Calculated properties

CaF2 (Fm-3m) by AFQMC → cohesive energy 5.446 eV/atom; vs measured: cohesive energy 1548 kJ/mol (298 K, enthalpy of atomization at 25 C)
AgAlS2 (P3m1) by AFQMC → cohesive energy 4.003 eV/atom